Simulation summary

Cl-covered Si(100)-p(2×1) with all dimers doubly occupied (one Cl per dimer Si), F atom (in F2Si; bonded to Si; one of 2 alike) of reacted SiF2 (turned into ClF2Si (with Cl from the slab, on Si)), coverage 0.85 × 10¹⁴ cm⁻² by HSE06 ΔSCF on r2SCAN+rVV10 geometries (remark: not checked against measurements; other products may be lower) => E_B(F 1s) − E_B(F 1s, F bonded to Si in SiF2 gas) -1.42 eV
a-Al2O3 with F coverage of 7.2 nm⁻², F atom (in a molecule with no bond to the surface; bonded to Cl; one of 2 alike) of intact adsorbed ClF3, coverage 0.90 × 10¹⁴ cm⁻² by PBEsol ΔSCF on r2SCAN+rVV10 geometries (remark: not checked against measurements; one small patch, and a learned potential made the glass; the surface is metastable, as it has a lower form; partly dissociated, with a bond stretched by over 18%; a bond of the surface opens; less sure, as electrons probably drifted into a level that the hole pulls down) => core-level F 1s binding-energy shift relative to F bonded to Cl in gaseous ClF3, a mean over 2 such atoms 0.27 eV